Compound  Space group  System  Method  Remark  Result
Zr2Sn2S7Se  Pm  2D slab, 2-layer slab  HSE06+D3  doubtful  ionization energy 7.1 eV
TiSn3S4Se4  Pm  neutral sulfur self-interstitial, relative to the pure elements, supercell of 24 atoms  r²SCAN+D3(BJ)  -  defect formation energy 0.7 eV
RbNa5As2  P3m1  -  hybrid DFT (HSE06)  -  median of the optical transition energies 3.163 eV
AgAl  P4/nmm  (100) surface plane, 7.1-Å-thick slab  DFT (r2SCAN)  -  work function Φ 4.0 eV
Co2Pt2Ni5  C2/m  -  HSE12  doubtful: the cell isn't fully relaxed  average volume per atom 13 Å³/atom
CsAuS  Cmcm  (010) surface, 8.4 Å film  DFT-LDA  -  conduction band minimum below the vacuum level 2.7 eV
Zr3AlC2 MAX phase  P6_3/mmc  substitutional gallium impurity at the aluminum site, 1 of 6 replaced  hybrid DFT (HSE06)  -  substitution energy -0.3 eV
CsInBr3  P-1  (010) surface plane, 22.5-Å-thick slab  HISS  -  calculated E_g 4.1 eV
MoNi8  I4/mmm  neutral nickel vacancy defect (next to 2 Mo and 10 Ni), simulation box of 27 atoms  r²SCAN+rVV10  -  DOS within ~0.4 eV of E_F 1.178 states/eV per atom
YAgW2O8  C2/m  neutral oxygen vacancy defect (site 4 of 5), relative to the pure elements, supercell of 24 atoms  WC  doubtful: it includes the strain energy of another functional's geometry  defect formation energy 5.6 eV
chalcopyrite CdGeP2  I-42d  Co substituting for Cd, 1 in 10  hybrid DFT (HSE06)  -  cell parameter a 5.723 angstrom; cell length c 10.84 angstrom; average distance from the dopant site to its 4 nearest neighbors 2.390 angstrom; change in cell volume per atom -1.321 %
HgZn3S3Te  P3m1  (11-20) surface, 10.0 Å film  DFT-LDA  doubtful: it includes the strain energy of another functional's geometry  E_surf 0.3 J/m^2
Fe5Sn  P-3m1  neutral antisite tin on the iron sublattice (next to 12 Fe and 2 Sn), simulation box of 36 atoms  DFT (PBEsol)  -  mean radial displacement of the defect's first coordination shell (positive outward) 0.062 angstrom; largest displacement magnitude among host-lattice atoms 0.157 angstrom
MnIr2Co  P4/mmm  substitutional vanadium impurity at the manganese site, 1 of 8 replaced  r²SCAN+rVV10  doubtful: the run may have ended in a false, metastable or unconverged electronic or spin state  DOS within ~0.4 eV of E_F 0.988 states/eV per atom; spin polarisation in the vicinity of the Fermi level 12.69 %; total spin moment m_s of the cell 39.1 Bohr magnetons; largest local magnetic moment (spin contribution) 3.497 Bohr magnetons
Mg2Cd3S5  I-4m2  (100) surface plane, 6.1-Å-thick slab  DFT (PBEsol)  -  conduction band minimum below the vacuum level 3.9 eV
Mo2Ru2CN  Pm  neutral antisite ruthenium on the molybdenum sublattice (next to 2 C and 1 N), simulation box of 36 atoms  DFT (r2SCAN)  -  mean radial displacement of the defect's first coordination shell (positive outward) -0.018 angstrom; largest displacement magnitude among host-lattice atoms 0.051 angstrom
La2ScTe2S2  I4/mmm  neutral antisite tellurium on the sulfur sublattice, relative to the pure elements, supercell of 35 atoms  hybrid DFT (HSE06)  doubtful: it includes the strain energy of another functional's geometry  defect formation energy 2.3 eV
BaMoFeP2  I-4m2  (100) surface plane, 3.9-Å-thick slab  DFT (PBEsol)  -  total magnetic moment per atom 0.5 μB/atom
InAl2Ga2Sb5  Imm2  -  DFT (r2SCAN)  -  CBM effective mass 0.05 m₀
AuAgSb  F-43m  -  DFT (PBEsol)  -  frequency of the lowest Γ-point optical mode (negative values denote imaginary frequencies) 99.43 cm⁻¹
NbMnPd2  P4/mmm  substitutional molybdenum impurity at the niobium site, 1 of 8 replaced  OFR2  doubtful  DOS within ~0.4 eV of E_F 0.534 states/eV per atom; spin polarisation in the vicinity of the Fermi level -70.88 %; total spin moment m_s of the cell 13.86 Bohr magnetons; largest local magnetic moment (spin contribution) 3.163 Bohr magnetons
β-ZnP2  P21/c  Au substituting for Zn (site 2 of 2), 1 in 16  r²SCAN+D3(BJ)+SOC  doubtful  substitution energy 1.0 eV
Cu5Sb  C2/m  -  BEEF-vdW  -  DOS within ~0.4 eV of E_F 0.269 states/eV per atom
CeAu4Zn2  I4/mmm  (100) surface plane, 10.4-Å-thick slab  DFT (PBEsol)  -  E_surf 1.4 J/m^2